DFT results

- PbSn(PO4)2 (P21/c): r2SCAN C46 0.1 GPa
- La2CoGa2 (P-1, No. 2): r2SCAN C24 4.2 GPa, C25 -4.5 GPa, C26 -0.4 GPa, C34 3.9 GPa, C35 -15.0 GPa, C36 0.1 GPa
- Ta2VS6 (Cm, No. 8): r2SCAN+rVV10 C44 11.7 GPa, C55 11.8 GPa, C66 65.9 GPa, C15 -2.7 GPa, C25 2.7 GPa, C35 0.1 GPa
- Bi4InSe7 (P-3m1, No. 164): r2SCAN+rVV10 C11 58.0 GPa, C12 19.6 GPa, C13 26.6 GPa, C33 37.4 GPa, C44 19.1 GPa, C14 11.5 GPa